Simulation summary

DFT-PBEsol predicts that the (100) surface of InGaN2 in Pmn21 (8.4 Å film) has a surface energy of 1.44 J/m2.
DFT (LDA) gives GeSi2N4(010) in P21/m (thickness t = 5.9 Å) (remark: doubtful: it includes the strain energy of another functional's geometry) a surface energy of 2.73 J/m2.
DFT (r2SCAN) predicts that SnGeSb2(110) in I-42d (thickness t = 11.5 Å) (remark: doubtful: it includes the strain energy of another functional's geometry) has a surface energy of 0.30 J/m2.
rigid-ion Morse (force field) gives ZnSiO3(100) in C2/m (thickness t = 5.9 Å) (remark: doubtful: the reference from which the result counts may be unsound) a surface energy of 0.61 J/m2.
In the lab, Ti (phase not stated) shows a mean surface energy of 1.7 J/m² (high temperature, printed temperature unit doubtful). DFT-PBEsol gives the (11-20) surface of Ti in P6/mmm (4.5 Å film) a surface energy of 2.13 J/m2.
PBEsol+D3(BJ) gives GaAl5P2As4(010) in Cm (thickness t = 18.0 Å) (remark: doubtful: it includes the strain energy of another functional's geometry) a surface energy of 1.15 J/m2.
DFT-PBE predicts that the (100) surface of GaAl3 in P21/m (13.3 Å film) has a surface energy of 0.63 J/m2.
rSCAN gives Ge2SiC(11-20) in R3m (thickness t = 3.5 Å) (remark: doubtful: it includes the strain energy of another functional's geometry) a surface energy of 0.76 J/m2.
As measured, Ag (Fm-3m) has a mean surface energy of 1.14 J/m² (crystal-vapour). PET-OMat-S (machine-learned potential) predicts that hcp Ag(11-20) in P63/mmc (thickness t = 5.7 Å) has a surface energy of 0.83 J/m2.
DFT (LDA) gives MgC2(001) in I4/mmm (thickness t = 8.4 Å) (remark: doubtful: it includes the strain energy of another functional's geometry) a surface energy of 1.27 J/m2.
DFT-PBE predicts that Cs2AgGaF6(110) in Fm-3m (thickness t = 12.7 Å) has a surface energy of 0.28 J/m2.
PET-MAD-S 1.6 (machine-learned potential) gives the (100) surface of RhGe in Pnma (8.6 Å film) a surface energy of 2.04 J/m2.
DFT-PBE gives the (11-20) surface of MnFeSe2 in P-3m1 (3.8 Å film) a surface energy of 0.25 J/m2.
DFT-PBE predicts that TiNbN2(11-20) in P-6m2 (thickness t = 5.9 Å) has a surface energy of 2.51 J/m2.
DFT-PBE predicts that the (001) surface of monoclinic HfO2 in P21/c (5.2 Å film) has a surface energy of 1.17 J/m2.
DFT-PBEsol gives FePd(11-20) in R-3m (thickness t = 5.3 Å) a surface energy of 2.02 J/m2.
DFT-PBE gives the (001) surface of FeNiSi2 in P21 (8.9 Å film) (remark: doubtful) a surface energy of 2.60 J/m2.
PET-MAD-S 1.6 (machine-learned potential) predicts that cubic CdF2(111) (thickness t = 9.5 Å) has a surface energy of 0.51 J/m2.
r2SCAN+rVV10 predicts that CoNiSi2(110) in Pmm2 (thickness t = 6.5 Å) (remark: doubtful: it includes the strain energy of another functional's geometry) has a surface energy of 1.65 J/m2.
r2SCAN+rVV10 gives TiVW2N2(100) in Imm2 (thickness t = 8.4 Å) (remark: doubtful: it includes the strain energy of another functional's geometry) a surface energy of 2.40 J/m2.
DFT-PBEsol gives matlockite-type BaFI(100) (thickness t = 4.6 Å) a surface energy of 0.24 J/m2.
DFT-PBEsol predicts that MgSn2O3(010) in P21/m (thickness t = 4.0 Å) (remark: doubtful: it includes the strain energy of another functional's geometry) has a surface energy of 0.35 J/m2.
DFT (r2SCAN) predicts that LaTiAl4(11-20) in P6/mmm (thickness t = 8.9 Å) has a surface energy of 1.13 J/m2.
DFT-PBE gives CoF3(10-10) in R-3c (thickness t = 7.4 Å) (remark: not the ground state) a surface energy of 0.27 J/m2.